First-principles data

| Crystal | System | Method | Remark | Result |
|---|---|---|---|---|
| Mo(110) bearing 3.6 terrace Br per nm² | etch step *MoBr + *Br → MoBr2(g) (the Mo is an adatom, and takes Br from the terrace), 1.12 nm² surface cell | RPBE//r²SCAN+rVV10 | not checked against measurements | reaction energy with the adsorbed products as the final state -0.22 eV |
| the reaction Ru(CH2CHCHCH2)(CO)* → Ru(CO)* + CH2CHCHCH2* on Ru(0001) | - | RPBE//rev-vdW-DF2 | this method puts whole depositions too far uphill | reaction energy with each species adsorbed separately 0.19 eV |